DFT results

Formula	System	Functional	Remark	Result
interstitial H in amorphous In-Ga-Zn-O with an In:Ga:Zn atomic ratio of 2:1:2	Δμ = 0 relative to ½H₂, E_F = CBM, sample 4 with 161 atoms	HSE06 (relaxed in HSE06)	a learned potential made the glass; the activation energy is too high, to judge by measurements; corrected for the glass's own relaxation	E_f + E_m (lowest formation energy, long-range migration barrier), q = +1 -0.12 eV
N_Se defect in freestanding single-layer 2H-WSe₂ at +2% biaxial strain	-	hybrid DFT (HSE06)	a lower bound, as the guest's own compounds aren't counted; not checked against measurements	ΔE_f, neutral charge state, W-rich, N supplied by N₂ gas 0.85 eV; ΔE_f, neutral charge state, Se-rich, N supplied by N₂ gas 1.80 eV
gas-phase electron-impact dissociative ionization Si(GeH₃)Cl₃ + e⁻ → Cl⁺ + Si(GeH₃)Cl₂ + 2e⁻	-	CCSD(T)//ωB97X-D3(BJ)	not checked against measurements	0 K thermochemical threshold energy 17.50 eV
polar orthorhombic (Pca21) Hf0.5Zr0.5O2 with Ge on 6.25% of the cation sites and uncompensated vacancies on 3.12% of the O sites	stress-free, one quasi-random Hf15Zr15Ge2O62 cell, uniform polarization reversal with the polar and spacer layers swapping roles	r2SCAN+rVV10	not checked against measurements	polarisation switching barrier 61.7 meV per formula unit; relative energy of the reversed state (initial state = 0, dopants not redistributed) 36.6 meV per formula unit; c-axis spontaneous polarization, half the polarization change on switching 43.5 μC/cm²
amorphous In-Ga-Zn oxide (In:Ga:Zn = 3:1:2)	In atom (with a share of the trapped electrons; neighbours O at 2.11, 2.19, 2.27 and 2.34 Å; nearest metal Zn at 2.88 Å; 1.99 Å from the defect) at an O vacancy (charge 0; the missing O was bonded to 2 In and 2 Zn; nearest metals Zn at 1.7 Å, In at 2.0 Å, Zn at 2.3 Å, In at 2.5 Å and In at 3.2 Å)	HSE06 on r2SCAN geometries	such values missed their lab check, which had only other elements; a learned potential made the glass; it may ionize in a larger cell	C_Q(¹¹⁵In) -241 MHz; electric-field-gradient (EFG) asymmetry η 0.32
NaCl-type MgO with 2 Be substituted for Mg per 16 formula units	(111) layer, ε_biaxial = +2%, one quasi-random configuration, SG P1, pseudocubic setting with a ≤ b ≤ c	DFT (LDA)	not checked against measurements	unit-cell dimension a 4.179 Å; unit-cell dimension b 4.180 Å; lattice parameter c 4.198 Å; unit-cell volume per formula unit (V/Z) 18.32 Å³; largest cell-angle deviation Δθ_max from 90° 1.6 deg
thermal ALD of Ru on Ru(0001) using Ru(p-cymene)(CHD) and O₃	doses: 10 Pa for 2 s then 100 Pa for 10 s, with 5 s purges, chd: 1,3-cyclohexadiene, cymene: p-cymene	a mean-field microkinetic model on r2SCAN+rVV10//rev-vdW-DF2 (worse than guessing on published processes)	this model missed its lab check; the model has no sink for the precursor's carbon, so any that stays limits growth; self-limited growth, with solid RuO2 favoured	net Ru atom uptake per ALD cycle at 300 °C 1.9 atoms/nm²
NCCN* on Mo(321)	-	r2SCAN+rVV10//rev-vdW-DF2	the same calculation in rev-vdW-DF2 missed its lab check	formation energy referenced to gas-phase NH₃, CH₄ and H₂ 2.46 eV